Calculated properties

Formula, Space group, Case, Theory, Result
Y2Ni4GaGe3, P-4m2, -, r2SCAN, lattice parameter along the a axis 4.026 angstrom; c-axis lattice parameter 9.718 angstrom; ρ 7.381 g/cm3; avg. NN distance rNN 2.497 angstrom; mean separation ⟨d⟩ between gallium and its 4 closest neighbors 2.384 angstrom
cadmium germanium nitride, -, "thin (010)-oriented layer, around 14 Å in thickness, indices relative to the ordered structure's axes, outermost Cd exchanged for Mg", HSE06, electron affinity 3.93 eV